- rhombohedral ordered PbTe0.75Se0.25 (space group R3m, #160): r2SCAN+rVV10 energy of formation -0.51 eV per atom
- tetragonal Pd8Co (space group I4/mmm, #139): r²SCAN energy of formation -0.02 eV per atom
- monoclinic cesium nitrite (CsNO2) (space group Cm, #8): r2SCAN+rVV10 energy of formation -1.02 eV per atom [observed: CsNO2 (Pm-3m): formation enthalpy = -369.45 kJ/mol, or -0.95727 eV/atom (298.15 K)]
- orthorhombic Mn2CaO4 (space group Cmcm, #63): r2SCAN+rVV10 energy of formation -2.50 eV per atom
- tetragonal BeGeP2 (space group I-42d, #122): r²SCAN energy of formation -0.34 eV per atom
- LuOI (space group R-3m): r2SCAN+rVV10 energy of formation -2.89 eV per atom
- orthorhombic CoKIO6 (space group Imma, #74): r2SCAN+U energy of formation -0.82 eV per atom
- RbInH (space group R-3m): HSE energy of formation -0.19 eV per atom
- half-Heusler PdYSb: r²SCAN energy of formation -1.24 eV per atom
- hexagonal Hg3Pd2Cs (space group P6/mmm, #191): r2SCAN+rVV10 energy of formation -0.26 eV per atom
- tetragonal BeB2S4 (space group P42/m, #84): r²SCAN energy of formation -0.56 eV per atom
- rhombohedral CdNaCl3 (space group R-3, #148), no spin: r2SCAN+rVV10 energy of formation -1.71 eV per atom
- SiP (space group P63/mmc): r2SCAN+rVV10 energy of formation -0.17 eV per atom [observed: SiP (Cmc21): formation enthalpy = -61.9 kJ/mol (298 K)]
- monoclinic IrPt2KS6 (space group C2/m, #12): r²SCAN energy of formation -0.69 eV per atom
- orthorhombic Ni2KGeO6 (space group Cmcm, #63): r2SCAN+rVV10 energy of formation -1.47 eV per atom
- trigonal Ba2H3Cl (space group P-3m1, #164): r2SCAN+rVV10 energy of formation -1.29 eV per atom